Calculated properties

Q: What does r2SCAN meta-GGA give for MnP2 in #58?
A: The shear elastic modulus is 112 GPa and the elastic modulus is 254 GPa.

Task: estimate the r2SCAN meta-GGA result for V6CoRh (211) in #200.
Answer: work function φ 4.01 eV

Q: What does r2SCAN+rVV10 give for Ho10AsTe11 in P-1 (no spin)?
A: The formation energy per atom is -1.65 eV per atom.

Task: estimate the r2SCAN meta-GGA result for Li2ZrWO6 in #146.
Answer: compression modulus 120 GPa

Task: estimate the r2SCAN meta-GGA result for BaPd2Ge in #62.
Answer: magnetization M 0.00 μB/atom

Task: estimate the r2SCAN0 result for MnHf7O16 in P1.
Answer: formation energy per atom -3.57 eV per atom

Q: What does HSE06 with spin-orbit coupling give for alpha-BaZn2As2?
A: The offset of the lowest direct bandgap above the fundamental bandgap (HSE06 hybrid functional with spin–orbit interaction) is 0.00 eV and the decrease in the HSE06 bandgap on including SOC is 0.07 eV.

Task: estimate the r2SCAN+rVV10 result for Mg4CdTe5 in #156.
Answer: formation energy per atom -0.93 eV per atom